Calculated properties

| Compound | Symmetry | System | Theory | Calculated smallest direct gap [eV] |
|---|---|---|---|---|
| ordered AlP0.75As0.25 | Cm, monoclinic | (010) surface plane, 5.9 Å thick layer | rev-vdW-DF2 | 0.373 |